DFT results

At the hybrid DFT (HSE06) level, V_Al near the interfaces of Si3N4 on polar-terminated Al0.25Ga0.75N (distance into Al0.25Ga0.75N from interface 1 of 5.8 Å, interface 1 being the metal-polar (0001) face of Al0.25Ga0.75N against Si3N4, neighbours 4 N) (remark: one site in one model; a metastable level; a broken-symmetry spin state; this method missed its lab check) shows an ε_vert(+1→0) − E_VBM(Al0.25Ga0.75N) of 1.23 eV, an E(q = 0, geometry of q = +1) − E(q = 0, relaxed geometry) of 0.37 eV, an ε_vert(0→+1) − E_VBM(Al0.25Ga0.75N) of 0.50 eV, an E(q = +1, geometry of q = 0) − E(q = +1, relaxed geometry) of 0.36 eV and a mass-weighted structural difference between the equilibrium geometries in charge states +1 and 0 of 1.5 amu^½ Å.

At the hybrid DFT (HSE06) level, an Al vacancy near the interface of SiO2 on the polar faces of Al0.25Ga0.75N (5.8 Å into the Al0.25Ga0.75N from interface 1, the metal face, (0001), of Al0.25Ga0.75N against SiO2, at a site bonded to 4 N) (remark: one site in one model; not converged with the cell's size; this method missed its lab check; includes rebonding) shows an ε_vert(-1→-2) − E_VBM(Al0.25Ga0.75N) of 2.62 eV, an E(q = -2, geometry of q = -1) − E(q = -2, relaxed geometry) of 0.75 eV, an ε_vert(-2→-1) − E_VBM(Al0.25Ga0.75N) of 1.32 eV, an E(q = -1, geometry of q = -2) − E(q = -1, relaxed geometry) of 0.56 eV and a mass-weighted structural difference between the equilibrium geometries in charge states -1 and -2 of 12.5 amu^½ Å.